First-principles data

Formula; Space group; Method; Figure of merit zT at 900 K and optimal electron doping, with κ_l scaled from its 300 K value
La3GaTe6; Cmc21, No. 36; derived from AMSET without the carriers' screening of phonons (r²SCAN's bands fitted to HSE06's, with spin-orbit coupling), and from the phonons' Boltzmann equation (r²SCAN+rVV10); 0.903